r2SCAN meta-GGA run on CsBeBrCl₂ in No. 9, uniaxial [100] strain of +2.4%, laterally clamped (remark: without LO-TO splitting) finished: top optical phonon = 594 cm-1
r2SCAN meta-GGA run on Rh5Cu in P4/mmm, at 4 GPa (remark: without LO-TO splitting) finished: top optical phonon = 261 cm-1
PET-OMat-S (machine-learned potential) run on PbCdSn2Sb4 in I-4, +0.8% biaxial strain in the (001) plane (remark: without LO-TO splitting) finished: top optical phonon = 156 cm-1
HSE06 hybrid DFT run on MgRuO4 in Pnc2 (remark: doubtful: it relaxed to a cell whose proportions differ from the given one's by over 8%; without LO-TO splitting) finished: top optical phonon = 814 cm-1
HISS run on beryllium mercury sulfide (BeHg₃S₄) in No. 121, +0.5% (001) biaxial strain (remark: without LO-TO splitting) finished: top optical phonon = 497 cm-1
DFT (PBEsol) run on GaSnO2 in R-3m (remark: without LO-TO splitting) finished: top optical phonon = 588 cm-1
PET-OMAD-S (machine-learned potential) run on titanium tungsten germanide (TiWGe) in No. 129 (remark: without LO-TO splitting) finished: top optical phonon = 398 cm-1
HSE06 hybrid DFT run on LiHfPtGa intermetallic in No. 216 (remark: without LO-TO splitting) finished: top optical phonon = 394 cm-1
DFT (PBEsol) run on indium aluminum sulfide (InAlS₃) in No. 161 (remark: without LO-TO splitting) finished: top optical phonon = 366 cm-1
PET-MAD-S 1.6 (machine-learned potential) run on ZrTi₃Zn₄ intermetallic in No. 99 (remark: without LO-TO splitting) finished: top optical phonon = 249 cm-1
DFT (PBEsol) run on barium lanthanum niobium oxide (Ba₂LaNbO₆) in No. 148, ε_biax = +1.6% in the (0001) plane, all other strains zero (remark: without LO-TO splitting) finished: top optical phonon = 725 cm-1
r2SCAN meta-GGA run on Na₃InI₂Cl₄ in No. 2, ε_biax = +3% in the (001) plane, all other strains zero (remark: without LO-TO splitting) finished: top optical phonon = 215 cm-1
EAM (force field) run on FeCo₂Pt intermetallic in No. 123 (remark: without LO-TO splitting) finished: top optical phonon = 274 cm-1
PET-OMat-S (machine-learned potential) run on rubidium cadmium phosphide (RbCdP) in No. 194, at the lattice parameters of KCdP (remark: without LO-TO splitting) finished: top optical phonon = 263 cm-1
r2SCAN+D3(BJ) run on SnGeSe₄ in No. 12, +1.5% (100) biaxial strain (remark: without LO-TO splitting) finished: top optical phonon = 265 cm-1
r2SCAN+D3(BJ) run on GeBr₄ in No. 121 (remark: without LO-TO splitting) finished: top optical phonon = 316 cm-1